{"compound": "Ba1 Bi2 O1 Sr3", "space_group": "Immm", "method": "PBEsol+D3", "mean atomic volume [Å³ per atom]": 31.7}
{"compound": "Ru1 Sn3 Sr1", "space_group": "I4mm", "method": "OFR2", "mean atomic volume [Å³ per atom]": 25.4}